Calculated properties

| Compound | Space group | System | Theory | Surface energy per unit area [J/m²] |
|---|---|---|---|---|
| ordered GaAs₀.₈Sb₀.₂(112̄0) surface | #160 | 6.2-Å-thick slab | PBE | 0.53 |
| WC-type VN(112̄0) surface | - | 6.9-Å-thick slab | PBE | 3.20 |